First-principles data

With PBEsol, we obtain for a S dopant on a P site (site 2 of 4) in Al4Ga3P4As3 (space group R3m) (substitution level 1/12) a substitution energy of 0.34 eV.
With HSE06, we obtain for Hg substituting for Ga in Ni3Zn3Ga (space group R-3m) (1 in 4) a substitution energy of 0.94 eV.